Simulation summary

When Hf3S3Se2Te in P3m1 (+2.25% biaxial strain in the (0001) plane) is calculated with r2SCAN+D3(BJ), the lattice constant a is 3.804 Å, the lattice constant c is 18.28 Å, the density is 6.649 g/cm³, the mean distance to the nearest neighbour is 2.639 Å, the shortest distance from Se to its first shell of neighbours is 2.679 Å and the longest distance from Se to its first shell of neighbours is 2.681 Å.